DFT results

## β-Si3N4(0001) with 6.0 NH2 and 6.0 NH per nm², band of the Ru-C stretch of CH bonded to two C and Ru (mixed with the Ru-C stretch of C bonded to three C and Ru; one mode per cell) at the reacting site after the step N-H* + Ru(EtCp)(dmpd) → N-Ru(EtCp)* + Hdmpd (dmpd = 2,4-dimethylpentadienyl), 1.5 nm² cell
r²SCAN+rVV10 results
remark: not checked against measurements; the product may have lower forms; less sure, as it couples to atoms that were held
absolute IR intensity A per cell (E-field perpendicular to the surface): 2.4 km/mol

## α-quartz SiO2(10-10) with 7.6 vicinal silanols per nm², C atom (bonded to 3 H and Al; C-Al 1.97 Å) of intact adsorbed AlMe3, surface coverage 0.76 nm⁻²
PBEsol ΔSCF on r²SCAN+rVV10 geometries results
remark: not checked against measurements
C 1s CLS (reference: C bonded to 3 H and Al in TMAl gas): -1.15 eV